{"compound": "gas-phase reaction Zr(N(CH3)2)4 + SiH3OH → Zr(N(CH3)2)3(OSiH3) + HN(CH3)2", "system": "second reactant: a molecular model of a lone silanol, in its smallest model; surface modeled: silica", "method": "PW6B95-D3(BJ)//ωB97X-D3(BJ)", "remark": "not checked against measurements", "heat of reaction ΔH at 298 K [kJ/mol]": -97.3}
{"compound": "gas-phase reaction Al(CH3CH(CH3)O)(CH3)2 + B(OH)(OSiH3)2 → Al(OB(OSiH3)2)(CH3)2 + CH3CH(CH3)OH", "system": "second reactant: a molecular model of boron's hydroxyl; surface modeled: silica", "method": "r2SCAN-D4//ωB97X-D3(BJ)", "remark": "not checked against measurements; the pair has a much lower bound form, so the molecule may stay on the site instead; the new group bends back onto the metal, which a surface may not allow", "heat of reaction ΔH at 298 K [kJ/mol]": -16.5}
{"compound": "gas-phase reaction SiMe(NMe2)3 + NH3 → Si(NH2)(NMe2)3 + CH4", "method": "r2SCAN-D4//PBE0-D3(BJ)", "heat of reaction at 298 K (ΔH, negative if exothermic) [kJ/mol]": -68.7}
{"compound": "the gas-phase reaction Hf(CH3)2Cp2 + SiH(OSiH3)3 → HfH(CH3)Cp2 + Si(CH3)(OSiH3)3", "system": "second reactant: a molecular model of a hydride; surface modeled: silica", "method": "PW6B95-D3(BJ)//ωB97X-D3(BJ)", "remark": "not checked against measurements", "heat of reaction ΔH at 298 K [kJ/mol]": -28.5}
{"compound": "gas-phase reaction AlMe2(OEt) → AlHMe2 + MeCHO", "method": "CCSD(T)//PBE0-D3(BJ)", "remark": "not checked against measurements", "heat of reaction at 298 K (ΔH, negative if exothermic) [kJ/mol]": 204.3}
{"compound": "the gas-phase ligand exchange ReCl5 + AlH3 → ReHCl4 + AlH2Cl", "method": "ωB97M-V//ωB97X-D3(BJ)", "remark": "not checked against measurements; strong spin-orbit coupling is left out", "heat of reaction ΔH at 298 K [kJ/mol]": -108.5, "Gibbs free energy of the products relative to the reactants at 100 °C and 1 bar [kJ/mol]": -120.5, "Gibbs free energy of the products relative to the reactants at 200 °C and 1 bar [kJ/mol]": -123.6, "Gibbs free energy of the products relative to the reactants at 300 °C and 1 bar [kJ/mol]": -126.6, "Gibbs free energy of the products relative to the reactants at 400 °C and 1 bar [kJ/mol]": -129.5}
{"compound": "gas-phase reaction Rh(allyl)(C2H4)2 + NH3 → Rh(NH2)(C2H4)2 + propene", "method": "ωB97M(2)//PBE0-D3(BJ)", "remark": "not checked against measurements", "heat of reaction at 298 K (ΔH, negative if exothermic) [kJ/mol]": 122.4}
{"compound": "gas-phase oxidative addition RhCp + SiH2Cl2 → Rh(SiH2Cl)CpCl", "method": "PW6B95-D3(BJ)//ωB97X-D3(BJ)", "remark": "the same calculation in ωB97M-V missed its lab check on transition metals' reaction enthalpies", "heat of reaction ΔH at 298 K [kJ/mol]": -157.9}
{"compound": "the gas-phase ligand exchange GeCl4 + SiH(CH3)3 → GeHCl3 + SiCl(CH3)3", "method": "ωB97M-V//ωB97X-D3(BJ)", "remark": "not checked against measurements", "heat of reaction ΔH at 298 K [kJ/mol]": -57.0, "Gibbs free energy of the products relative to the reactants at 100 °C and 1 bar [kJ/mol]": -61.7, "Gibbs free energy of the products relative to the reactants at 200 °C and 1 bar [kJ/mol]": -63.1, "Gibbs free energy of the products relative to the reactants at 300 °C and 1 bar [kJ/mol]": -64.5, "Gibbs free energy of the products relative to the reactants at 400 °C and 1 bar [kJ/mol]": -65.9}
{"compound": "vapor-phase conversion of Si(OCH₃)₄ and Al(CH₃)₃ into Si(CH₃)(OCH₃)₃ and Al(CH₃O)(CH₃)₂ by exchange of ligands", "method": "CCSD(T)//ωB97X-D3(BJ)", "remark": "not checked against measurements", "heat of reaction ΔH at 298 K [kJ/mol]": -28.7}
{"compound": "gas-phase reaction MoOCl4 + B(OH)(OSiH3)2 → Mo(OB(OSiH3)2)(OH)Cl4", "system": "second reactant: a molecular model of boron's hydroxyl; surface modeled: silica", "method": "ωB97M-V//ωB97X-D3(BJ)", "remark": "not checked against measurements", "heat of reaction ΔH at 298 K [kJ/mol]": 66.6, "Gibbs free energy of the products relative to the reactants at 100 °C and 1 bar [kJ/mol]": 133.1, "Gibbs free energy of the products relative to the reactants at 200 °C and 1 bar [kJ/mol]": 151.9, "Gibbs free energy of the products relative to the reactants at 300 °C and 1 bar [kJ/mol]": 170.6, "Gibbs free energy of the products relative to the reactants at 400 °C and 1 bar [kJ/mol]": 189.2}
{"compound": "gas-phase reaction SnMe3(NHiPr) → SnHMe3 + HN=CMe2", "method": "r2SCAN-D4//PBE0-D3(BJ)", "remark": "not checked against measurements", "heat of reaction at 298 K (ΔH, negative if exothermic) [kJ/mol]": 76.5}
{"compound": "gas-phase reaction Zr(NEt2)4 + H2S → Zr(NEt2)3(SH) + HNEt2", "method": "r2SCAN-D4//PBE0-D3(BJ)", "remark": "not checked against measurements", "heat of reaction at 298 K (ΔH, negative if exothermic) [kJ/mol]": -59.7}
{"compound": "gas-phase reaction Co(MeCp)(cod) + H2 → CoH(cod) + MeCpH", "system": "cod: 1,5-cyclooctadiene", "method": "CCSD(T)//PBE0-D3(BJ)", "remark": "not checked against measurements; a ground state's spin is unsure", "heat of reaction at 298 K (ΔH, negative if exothermic) [kJ/mol]": 287.8}
{"compound": "gas-phase reaction RuCp2 + H2O → RuCp(OH) + CpH", "method": "ωB97M-V//PBE0-D3(BJ)", "remark": "not checked against measurements", "heat of reaction at 298 K (ΔH, negative if exothermic) [kJ/mol]": 271.8, "Gibbs energy change on reaction at 298 K and 1 bar [kJ/mol]": 251, "Gibbs energy change on reaction at 500 K and 1 bar [kJ/mol]": 238, "Gibbs energy change on reaction at 700 K and 1 bar [kJ/mol]": 225}
{"compound": "gas-phase reaction Al(NEtMe)3 + HF → AlF(NEtMe)2 + HNEtMe", "method": "PBE0-D3(BJ)", "remark": "not checked against measurements", "heat of reaction at 298 K (ΔH, negative if exothermic) [kJ/mol]": -103.7, "ΔS(298 K, 1 bar) for the reaction [J/(mol K)]": 40}
{"compound": "gas-phase reaction Hf(CH3O)3Cp + SiH3OH → Hf(OSiH3)(CH3O)3 + CpH", "system": "second reactant: a molecular model of a lone silanol, in its smallest model; surface modeled: silica", "method": "PBE0-D3(BJ)//ωB97X-D3(BJ)", "remark": "not checked against measurements", "heat of reaction ΔH at 298 K [kJ/mol]": -13.5}
{"compound": "gas-phase reaction AsH2(OtBu) → AsH2(OH) + Me2C=CH2", "method": "CCSD(T)//PBE0-D3(BJ)", "remark": "not checked against measurements", "heat of reaction at 298 K (ΔH, negative if exothermic) [kJ/mol]": 63.4}
{"compound": "gas-phase reaction BiH2(NEtMe) → BiH2(NHMe) + C2H4", "method": "PBE0-D3(BJ)", "remark": "not checked against measurements", "heat of reaction at 298 K (ΔH, negative if exothermic) [kJ/mol]": 92.9, "ΔS(298 K, 1 bar) for the reaction [J/(mol K)]": 162}
{"compound": "gas-phase reaction Bi(NHtBu)3 → Bi(NH2)(NHtBu)2 + Me2C=CH2", "method": "r2SCAN-D4//PBE0-D3(BJ)", "remark": "not checked against measurements", "heat of reaction at 298 K (ΔH, negative if exothermic) [kJ/mol]": 65.5}
{"compound": "gas-phase reaction ZnMe(iPr) → ZnHMe + propene", "method": "r2SCAN-D4//PBE0-D3(BJ)", "remark": "not checked against measurements", "heat of reaction at 298 K (ΔH, negative if exothermic) [kJ/mol]": 84.6}
{"compound": "bimolecular oxidative-addition reaction between RhH(CO)₃(g) and H₂(g) producing RhH₃(CO)₃(g)", "method": "PBE0-D3(BJ)//ωB97X-D3(BJ)", "remark": "the same calculation in ωB97M-V missed its lab check on transition metals' reaction enthalpies", "heat of reaction ΔH at 298 K [kJ/mol]": -17.3}
{"compound": "the gas-phase reaction Si(iPr)(NMe2)3 → SiH(NMe2)3 + propene", "method": "ωB97M-V//PBE0-D3(BJ)", "remark": "not checked against measurements", "heat of reaction at 298 K (ΔH, negative if exothermic) [kJ/mol]": 116.3, "Gibbs energy change on reaction at 298 K and 1 bar [kJ/mol]": 60, "Gibbs energy change on reaction at 500 K and 1 bar [kJ/mol]": 22, "Gibbs energy change on reaction at 700 K and 1 bar [kJ/mol]": -16}
{"compound": "protonolysis reaction MoOCl₄(g) + HCOOH(g) → MoO(HCOO)Cl₃(g) + HCl(g)", "method": "PBE0-D3(BJ)//ωB97X-D3(BJ)", "remark": "the same calculation in ωB97M-V missed its lab check on transition metals' reaction enthalpies", "heat of reaction ΔH at 298 K [kJ/mol]": 10.1}